First-principles data

compound, symmetry, case, theory, remark, result
2H-CuScO2(11-20) surface, P6_3/mmc, t_film = 6.4 Å, GGA-PBEsol, -, mean distance to the nearest neighbour 1.860 Å; distance between the film's outermost nuclei 4.754 Å; shortest distance between two atoms 1.809 Å
Cd2Zn6SeS5Te2, Cmm2, -, Stillinger-Weber (force field), -, shear modulus (Hill average) 34.52 GPa; Young's modulus (Hill average) 90.52 GPa; highest zone-centre vibration of the computed cell 435.3 cm⁻¹; energy of mixing from CdZn3Se3Te and CdZn3S3Te in the Pmm2 structure 1.719 meV/atom
HfPb2Si3N8, Pm, -, SevenNet-l3i5 (machine-learned potential), -, formation energy -0.3 eV per atom
ordered Mg0.25Cd0.25Zn0.5S(11-20) surface, P3m1, t_film = 5.9 Å, revPBE, -, electron affinity 3.4 eV
Y2ZnHg, Fm-3m, -, GGA-PBE, -, calculated band gap 0.0 eV
Ba2LaSbO6(010) surface, C2/m, t_film = 6.1 Å, GGA-PBEsol, -, mean distance to the nearest neighbour 2.150 Å; distance between the film's outermost nuclei 4.849 Å; shortest distance between two atoms 1.926 Å
rock-salt MgS, Fm-3m, "(001) surface, 7.8 Å film", r²SCAN, doubtful: it includes the strain energy of another functional's geometry, surface energy 0.5 J/m²
ZrWO4, Pc, -, optB88-vdW, -, density of states within about 0.4 eV of the Fermi level 0.379 states/eV per atom